Calculated properties

- InOBr on TiNBr: r2SCAN+rVV10 with HSE06 band edges (remark: this method failed a lab check: barrier for holes) valence band step from InOBr to TiNBr 1.02 eV
- 2D heterostructure LaOBr/MoS2: r2SCAN+rVV10 with HSE06 band edges (remark: this method failed a lab check: barrier for holes) valence band step from LaOBr to MoS2 1.67 eV